First-principles data

4H-SiC (space group P6$_{3}$mc), Al$_{Si}$–Al$_{Si}$ complex, 4H polytype, charge -1, spin 1/2, on the hexagonal site of Si and the hexagonal site of Si, about Cs symmetry, nucleus: Si with 4 C at 1.87 to 1.90 Å, 4.77 Å from the atom with the most spin, mean of 2 alike
functional: HSE06
remark: rough, as it's sensitive to the k-mesh; the isotropic part lacks core polarization
²⁹Si principal hyperfine coupling constant (smallest in magnitude): 10.1 MHz
²⁹Si A-tensor principal component of second-largest magnitude: 18.8 MHz
²⁹Si A-tensor eigenvalue of greatest magnitude: 19.8 MHz

diamond cubic Si (space group Fd-3m), Se on Si's site next to Te on Si's site, charge +1, spin 1/2, about C3v symmetry, nucleus: Si with 4 Si at 2.35 to 2.36 Å, 3.87 Å from the atom with the most spin, mean of 3 alike
functional: HSE06
remark: probably depends on the cell's size; sensitive to the k-mesh; the isotropic part lacks core polarization
²⁹Si principal hyperfine coupling constant (smallest in magnitude): -15.0 MHz
²⁹Si A-tensor principal component of second-largest magnitude: -15.1 MHz
²⁹Si A-tensor eigenvalue of greatest magnitude: -17.1 MHz